Calculated properties

compound	symmetry	case	functional	remark	E_vac − EF [eV]
ordered FeS₀.₅Se₀.₅	P4mm, tetragonal	two-dimensional (2D) nanosheet, 2-layer	DFT-LDA	doubtful	5.05